With r2SCAN meta-GGA, we obtain for the (112̄0) facet of Na₅Pd₂Tl₅ intermetallic (space group R3̄m, no. 166) a vacuum work function of 3.2 eV.
With DD-RSH-CAM with spin-orbit coupling, we obtain for inverse spinel Zn2SnO4 (space group Imma) a theoretical energy band gap of 4.3 eV.
With HSE06+D3, we obtain for Br₃RhTe₆ (space group R3̄c, no. 167) a theoretical minimum direct energy gap of 1.95 eV, a volumetric mass density of 6.39 g/cm^3 and a signed distance to the hull of all other phases (positive above) of -17 meV atom⁻¹.
With Boltzmann equation in r2SCAN+U, we obtain for Zn3In2Te6 (space group R3) a coherence fraction κ_C/κ_L at room temperature (r2SCAN+U, BTE) of 2.30 %, a ratio of maximum to minimum directional lattice thermal conductivity at room temperature from the Boltzmann transport equation with r2SCAN+U of 1.01, a r2SCAN+U BTE phonon thermal conductivity κ_ph in the direction of poorest heat conduction at room temperature of 3.02 W/m-K, an average phonon linewidth-to-frequency ratio at room temperature from the Boltzmann transport equation with r2SCAN+U of 1.56 % and a mean phonon thermal conductivity κ_ph at room temperature calculated using r2SCAN with a Hubbard U correction of 3.00 W/m-K.
With r2SCAN meta-GGA, we obtain for the strontium calcium oxide Sr₅CaO₆ (space group C2/m, no. 12) a mean atomic volume of 17 Å³/atom.
Calculations on O₄SiSr₂ (space group Imma, no. 74) with Boltzmann equation in r2SCAN yield a wave-like tunneling fraction of the lattice thermal conductivity at room temperature calculated with r2SCAN of 21.17 %, a κ_ph anisotropy ratio (max/min, 300 K, r2SCAN-BTE) of 1.67, a smallest eigenvalue of the κ_L tensor at room temperature (r2SCAN-BTE) of 1.75 W/m-K, a r2SCAN average phonon linewidth-to-frequency ratio at room temperature of 3.9 % and a mean κ_lat at room temperature obtained by solving the phonon Boltzmann equation with r2SCAN force constants of 2.27 W/m-K.
With r2SCAN+rVV10, we obtain for KAsTe2 (space group C2) a volumetric mass density of 4.34 g/cm^3, a signed distance to the hull of all other phases (positive above) of 76 meV atom⁻¹ and an E_coh of 2.71 eV atom⁻¹.
Calculations on Li3Cu2Al4 (space group P-3m1) with r2SCAN meta-GGA yield a minimum over directions of the phonon-limited resistivity ρ at room temperature (r2SCAN, with SOC correction if any) of 5.67 μΩ-cm.